When a free-standing 2D crystal of MoSe2 (lattice fixed to that of MoS2) is calculated with RPBE, the electron affinity is 3.67 eV.

We ran TPSS on a free-standing 2D crystal of InSbSeTe2 and found that its electron affinity is 4.89 eV.

We ran r2SCAN on a free-standing 2D crystal of WS2 (uniaxial ε = +1% along the shortest lattice translation) and found that its electron affinity is 4.10 eV.

We ran PW91 on a free-standing 2D crystal of PTeAsSe2 (uniaxially strained in-plane by +6%, normal to a shortest lattice vector, remaining dimensions unchanged) (remark: doubtful) and found that its electron affinity is 4.48 eV.

We ran PBEsol on a sheet of HgBr2 and found that its electron affinity is 4.75 eV.

We ran PBE on a free-standing 2D crystal of Ge2SeS and found that its electron affinity is 3.25 eV.

We ran r2SCAN on a free-standing 2D crystal of Sb4Se5S (+1.6% in-plane uniaxial strain perpendicular to the shortest lattice vector) and found that its electron affinity is 4.59 eV.

When a free-standing 2D crystal of ZnGeCl6 is calculated with PBEsol, the electron affinity is 5.20 eV.

We ran r2SCAN on a free-standing 2D crystal of SnCdSe2 (remark: doubtful) and found that its electron affinity is 3.95 eV.

When a sheet of Al2InGaTeSe3 (-1% biaxial strain in its plane) is calculated with PBE0@PBE (remark: doubtful), the electron affinity is 3.31 eV.

When a sheet of Hf2Sn2S3Se5 is calculated with r2SCAN, the electron affinity is 5.10 eV.

When a sheet of MoSeTe is calculated with HSE06@PBE, the electron affinity is 3.30 eV.

We ran HSE06@PBE on a free-standing 2D crystal of WMoTe4 (-1.5% in-plane uniaxial strain perpendicular to the shortest lattice vector) and found that its electron affinity is 3.21 eV.

We ran PBEsol on a free-standing 2D crystal of SnSSe and found that its electron affinity is 5.22 eV.

When a free-standing 2D crystal of WMoS2Se2 (in-plane εxx = εyy = +1.6%) is calculated with PBE (remark: doubtful), the electron affinity is 3.95 eV.

When a free-standing 2D crystal of SnSb2Se2Te2 (uniaxial ε = +1.6% along the shortest lattice translation) is calculated with LDA (remark: doubtful), the electron affinity is 4.76 eV.